Simulation summary

Q: What does PET-OMat-S (machine-learned potential) give for PdCo3B2 (Fmm2)?
A: The ΔEf is -0.11 eV/atom.

Task: estimate the GGA-PBEsol result for In₂FeCo₉N₃ (P3̄m1, no. 164).
Answer: ΔEf -0.13 eV/atom

Q: What does GGA-PBEsol give for TaMoIr₂Co₄ (Cmmm, no. 65)?
A: The ΔEf is -0.25 eV/atom.

Task: estimate the AM05 result for Zr₂SiGe₃ (C2, no. 5) (remark: doubtful: it includes the strain energy of another functional's geometry).
Answer: ΔEf -0.64 eV/atom

Q: What does r²SCAN give for Zr2TiMoN4 (P2/m)?
A: The ΔEf is -1.55 eV/atom.

Q: What does MACE-MPA-0 (machine-learned potential) give for CdAl₂SiO₆ (R3, no. 146)?
A: The ΔEf is -2.51 eV/atom.

Task: estimate the LDA result for Cd₃Hg₃S₂Te₄ (Pm, no. 6) (remark: doubtful: it includes the strain energy of another functional's geometry).
Answer: ΔEf -0.23 eV/atom

Q: What does LDA give for ZrPtSe₃Te (Cm, no. 8) (remark: doubtful: it includes the strain energy of another functional's geometry)?
A: The ΔEf is -0.72 eV/atom.

Task: estimate the rev-vdW-DF2 result for Ni6BBi2 (Fm-3m).
Answer: ΔEf 0.04 eV/atom

Task: estimate the r²SCAN result for TaZrCN (R3̄m, no. 166).
Answer: ΔEf -1.26 eV/atom

Q: What does HSE06 give for HgZn5STe3Se2 (Pm)?
A: The ΔEf is -0.63 eV/atom.

Task: estimate the HSE06 result for Pb₆S₅ (C2/m, no. 12) (remark: doubtful: it includes the strain energy of another functional's geometry).
Answer: ΔEf -0.39 eV/atom

Task: estimate the TM result for Cr3B2 (P4/mbm) (remark: doubtful: it includes the strain energy of another functional's geometry).
Answer: ΔEf -0.46 eV/atom

Q: What does GGA-PBEsol give for BaGa2GeO6 (R-3)?
A: The ΔEf is -2.17 eV/atom.

Q: What does r²SCAN give for HfWO₄ (I4₁md, no. 109)?
A: The ΔEf is -2.82 eV/atom.

Q: What does PBEsol+D3(BJ) give for NaCu₂LaP₂ (P3̄m1, no. 164) (remark: doubtful: it includes the strain energy of another functional's geometry)?
A: The ΔEf is -0.70 eV/atom.

Q: What does PET-MAD-S 1.6+D3(BJ) (machine-learned potential) give for GeCl₂F₂ (Fdd2, no. 43)?
A: The ΔEf is -1.83 eV/atom.

Q: What does HSE06 give for Co2B3 (P63/mmc)?
A: The ΔEf is 0.16 eV/atom.

Q: What does GGA-PBEsol give for ErPt₂Zn₃ (P6/mmm, no. 191) (remark: doubtful: the run may have ended in a false, metastable or unconverged electronic or spin state)?
A: The ΔEf is -0.64 eV/atom.

Q: What does LDA give for Cu₃Co₄Ni₅ (Pmm2, no. 25) (remark: doubtful: it includes the strain energy of another functional's geometry)?
A: The ΔEf is 0.11 eV/atom.

Task: estimate the OFR2 result for Ge₇C (Pmm2, no. 25) (remark: doubtful: it includes the strain energy of another functional's geometry).
Answer: ΔEf 0.24 eV/atom

Q: What does r²SCAN give for Pd₁₂In₂AlGa (I4/mmm, no. 139) (remark: doubtful: it includes the strain energy of another functional's geometry)?
A: The ΔEf is -0.49 eV/atom.

Q: What does GGA-PBEsol give for ScTi4Ga5 (P4/mmm)?
A: The ΔEf is -0.53 eV/atom.

Q: What does PET-OMat-S (machine-learned potential) give for GePbC₂ (P3m1, no. 156)?
A: The ΔEf is 1.03 eV/atom.